First-principles data

## Hg3Zn5S8 (P3m1, no. 156), +3% equibiaxial strain in (0001)
HSE06@PBE results
calculated band-gap energy: 1.4 eV